First-principles data

| crystal | symmetry | system | functional | remark | density of states within about 0.4 eV of the Fermi level [states/eV per atom] |
|---|---|---|---|---|---|
| Hf5Al2C3 | R-3m | Nb substituting for Hf (site 3 of 3), 6.67% Nb | PBEsol | - | 0.292 |
| rhombohedral ZrHf6C4N3 | R3m | - | r2SCAN | - | 0.190 |
| alpha-Pt2Si | - | gallium replacing silicon, site fraction 1/8 | PBEsol | doubtful: the cells may differ in a second way, such as a distortion that only some of them made, so their differences needn't come from the stated change | 0.350 |
| tetragonal Zr3HfC4 | P4/mmm | neutral vacant carbon site (next to 6 Zr), supercell size: 32 atoms | PBEsol | - | 0.214 |